SevenNet-l3i5 (machine-learned potential) run on Hf3Zr2N5 (C2/m), neutral Zr vacancy, 30-atom cell, from the pure elements finished: formation enthalpy = 2.8 eV
r2SCAN meta-GGA run on MgPbO2 (P4/nmm), neutral Mg-on-Pb antisite, 32-atom cell, from the pure elements (remark: doubtful: it includes the strain energy of another functional's geometry) finished: formation enthalpy = -2.1 eV
GGA-PBEsol run on Pt10GaAlP2 (Pmmm), neutral P vacancy, 28-atom cell, from the pure elements finished: formation enthalpy = 3.4 eV
GGA-PBEsol run on Pt3In7 (No. 229), V_In^× (7-fold site), 40-atom cell, In-rich growth conditions finished: formation enthalpy = 1.8 eV